Simulation summary

Sr2YbTaO6 [P21/c] was studied in DFT-r2SCAN, where its formation energy equals -3.4 eV atom⁻¹.

Y3Si6N11 [P4bm] was studied in DFT-HSE06, where its theoretical smallest direct gap equals 4.38 eV, its theoretical band gap including spin-orbit coupling equals 4.34 eV, its calculated density equals 4.13 g/cm^3 and its energy above the convex hull of competing phases equals -47 meV atom⁻¹.

Bi7FeAl8(BO3)16 [C2] was studied in DFT-r2SCAN (remark: the magnetic order is undecided), where its net magnetization equals 0.1 μB/atom.

Within DFT-r2SCAN, Zn2Sn3O8 [C2/m] is found to have a calculated density of 6.36 g/cm^3, an energy above the convex hull of competing phases of 84 meV atom⁻¹ and an atomisation energy per atom of 4.44 eV atom⁻¹.